At the rev-vdW-DF2 level, Pt_Ti defect at a depth of 4.6 Å in Si/Ti-terminated C54-TiSi₂(131) (axes a < b < c) shows a h_Pt above the clean-surface top atomic plane of -4.59 Å, a shift of Pt from its lattice site of 0.03 Å, a shortest d(Pt–Si) of 2.56 Å, an atoms-in-molecules (AIM) charge of platinum of -1.14 e and a maximum displacement of the host atoms of 0.31 Å.